DFT results

We ran transition-state theory on r2SCAN+rVV10 (no better than guessing on published processes) on the initial uptake of Si2H6 with no inhibitor on unpassivated Si(100) with a p(2×2) asymmetric-dimer structure compared to a-SiO$_{2}$ with 4.1 OH sites per square nanometer (precursor pressure of 10 Pa) (remark: this method missed its lab check on sticking probabilities; first steps on ideal surfaces, not a film's selectivity; one patch of a glass that a learned potential made; the limits are for a further step that takes 1 s or no time; the slab has a lower form; this approach missed its lab check on selectivity) and found that its log10 relative uptake rate (bare Si vs. SiO$_{2}$, 500 °C, lower limit) is 8.4, its log10 relative uptake rate (bare Si vs. SiO$_{2}$, 600 °C, lower limit) is 6.9, its upper bound on log10 of the ratio of the uptake rate on bare Si to that on SiO$_{2}$ at 500 °C is 9.8 and its upper bound on log10 of the ratio of the uptake rate on bare Si to that on SiO$_{2}$ at 600 °C is 8.7.
When the reaction Si-H + HBr → Si-Br + H2 of one molecule with one Si-H bond in hydrogenated amorphous silicon carbonitride (SiCN:H) with 39% H (modelled as Si36N22C28H54) (at one 1.5 Å bond picked for a low transition state, with the attacked Si bonded to 1 H, 2 N and 1 C, and the leaving H to 1 Si, with the molecule beside it, before it reacts) is calculated with r2SCAN+rVV10 (remark: the glass is a bond-switching model), the net Bader charge of the silicon atom under attack is 2.92 e, the net atomic charge of the leaving H from Bader analysis is -0.66 e, the QTAIM charge of the molecule's Br atom is -0.26 e and the atoms-in-molecules (AIM) net charge of the transferred hydrogen is 0.20 e.
We ran r2SCAN+rVV10 on the band of the O-H stretch of weakly hydrogen-bonded OH bonded to two Zr (one mode per cell) at the reacting site after the step O-H* + MoO2Cl2 → O-MoO2Cl* + HCl on ZrO$_{2}$(-111) (monoclinic, hydroxylated, 4.5 bridging OH/nm²) (cell area 1.3 nm²) (remark: such values missed their lab check in r2SCAN+rVV10; the product may have lower forms; rough for a hydrogen-bonded group) and found that its band position with Morse anharmonic correction is 3485 cm⁻¹.
When the aqueous 1:1 reaction of [Fe(H$_{2}$O)$_{6}$]³⁺ with the C$_{4}$H$_{4}$O$_{4}$²⁻ anion yielding [Fe(C$_{4}$H$_{5}$O$_{4}$)(OH)(H$_{2}$O)$_{4}$]⁺ plus H$_{2}$O (ligand, in any protonation state: succinate) is calculated with ωB97M-V/SMD//B3LYP-D4 with no outer waters (remark: this method missed its lab check; the method's mean absolute error on like measurements is 8.1 log units), the log10 of the complex formation constant at 25 °C is 27.3 and the ΔG°_rxn(25 °C) is -155.6 kJ/mol.
We ran ωB97X-D3(BJ) on gaseous C2HF5⁻ (doublet, much stretched, anion of: pentafluoroethane) (remark: the ion is at best metastable) and found that its lowest Hirshfeld (stockholder) charge at any one fluorine centre is -0.59 e, its Hirshfeld charge of the most positive fluorine atom is -0.10 e, its min. Hirshfeld spin on one F atom is 0.01 and its highest fluorine atomic spin population (Hirshfeld) is 0.23.
When the loss of one H atom from adsorbed C$_{2}$H$_{5}$ to the Co/Si-terminated CoSi$_{2}$(110) surface, leaving CH$_{3}$CH* and H* is calculated with harmonic transition-state theory on RPBE//rev-vdW-DF2, the log10 k$_{f}$(200 °C) in s⁻¹ is 7.2, the log10 k$_{f}$(300 °C) in s⁻¹ is 8.2, the log10 k$_{f}$(400 °C) in s⁻¹ is 8.8 and the log10 k$_{b}$ (s⁻¹ per site, unit coverages) at 300 °C is 8.4.
We ran r2SCAN on an In atom (bonded to 5 O; 2.68 Å from the defect) at an O vacancy (charge +2; the missing O was bonded to 3 In; nearest metals In at 2.3 Å, In at 2.4 Å, In at 2.7 Å, Ga at 3.0 Å and Zn at 3.1 Å) in amorphous In-Ga-Zn oxide (In:Ga:Zn = 4:2:3) (remark: such values missed their lab check, which had only other elements; a learned potential made the glass; includes a lasting rearrangement of the glass) and found that its QCC C_Q for In-115 is 381 MHz and its quadrupolar asymmetry parameter η$_{Q}$ is 0.61.
We ran optB88-vdW//r2SCAN+rVV10 on the reaction SiMe2(tBu)(NMe2) → C8H20NSi* + H* (by C-H scission; SiMe2(tBu)(NMe2) = (tert-butyl)(dimethylamino)dimethylsilane) on bare Cu(111) (0.88 nm² cell) (remark: r2SCAN+rVV10 missed its lab check on barriers) and found that its surface reaction barrier starting from the adsorbed state is 0.99 eV and its transition-state energy relative to the separated reactants is 0.12 eV.
We ran CCSD(T)//ωB97X-D3(BJ) on the gas-phase dissociation Mo(CO)2(CNMe) → Mo(CO)2 + CNMe (CNMe: methyl isocyanide) (remark: not checked against measurements; some of this molecule's thresholds have a large triples correction; a ground state's spin is unsure) and found that its ΔE$_{diss}$(0 K) is 2.55 eV.
When gaseous Rh(MeCp)(C2H4) (name: (ethylene)(methylcyclopentadienyl)rhodium) is calculated with ωB97M-V//ωB97X-D3(BJ), the Rh(4d) character of the attached electron's orbital at the anion's equilibrium geometry is 56 %, the C(2p) character of the attached electron's orbital at the anion's equilibrium geometry is 33 %, the Rh(5s) character of the attached electron's orbital at the anion's equilibrium geometry is 6 % and the RMS radius of the excess-electron orbital in the relaxed anion is 1.8 angstrom.
We ran r2SCAN-D4//ωB97X-D3(BJ) on the gas-phase ion-pair formation e⁻ + SnMe(OH) → SnMe⁺ + OH⁻ + e⁻ (remark: not checked against measurements) and found that its thermochemical threshold at 0 K is 9.14 eV.
When Ni2Si [Pnma] (0.2 at.% excess Si) is calculated with PBEsol + transition-state theory with r2SCAN vibrations (remark: the same calculation in r2SCAN missed its lab check on diffusion in compounds; a lower path may exist), the Arrhenius activation energy of the b-axis net-transport diffusion coefficient (not the tracer one) of Si at 300 °C is 1.27 eV, the log₁₀(D$_{b}$ / cm² s⁻¹) for net Si transport at 100 °C (non-tracer) is -23.0, the log₁₀(D$_{b}$ / cm² s⁻¹) for net Si transport at 300 °C (non-tracer) is -16.7 and the log₁₀(D$_{b}$ / cm² s⁻¹) for net Si transport at 400 °C (non-tracer) is -15.1.
When [Si(C$_{2}$H$_{2}$O$_{3}$)(OH)$_{3}$]⁻(aq) (trigonal bipyramidal, singlet, ligand bound by 1 alcohol O and 1 carboxyl O; ligand, in any protonation state: glycolate) is calculated with ωB97M-V/SMD//B3LYP-D4 with 12 explicit outer waters, the intrinsic atomic orbital charge summed over the explicit outer waters is -0.19 e.
When interstitial H in amorphous InGaZnO4 of low density (4.75 g/cm³) is calculated with HSE06 (relaxed in HSE06) (remark: a learned potential made the glass; not checked against measurements; the RPA puts such levels lower in energy), the intersite standard deviation of the (+1/-1) level position (hydride centres only in the -1 state) is 0.17 eV.
We ran HSE06 (partly with r2SCAN force constants) + T-matrix and Boltzmann transport on Si replacing Be in wurtzite BeO [P6$_{3}$mc, No. 186] (defect charge q = 0, n$_{def}$ = 1 × 10^20 cm^-3, orientation-averaged) (remark: the same calculation in r2SCAN missed its lab check) and found that its relative lowering of the 300 K lattice thermal conductivity is 65 % and its 300 K thermal resistivity rise due to defects is 4.8 m K/kW.
When the reaction Cl* + H* → HCl(g) (recombinative desorption) at the two atoms of one dimer (Ge-Cl and Ge-H) on pseudomorphic Si$_{0.5}$Ge$_{0.5}$(001)-2×1 on the Si lattice (−2.0% strain), with co-adsorbed H on sites surrounding the reaction site (2.36 nm² surface cell) is calculated with r2SCAN+rVV10 (remark: this method missed its lab check on barriers; one random arrangement of the alloy), the forward activation energy is 1.82 eV, the reverse barrier height with respect to the products in their adsorbed state is 0.01 eV and the E$_{a}$,overall incl. desorption (largest energy increase from any state to a later one) is 2.11 eV.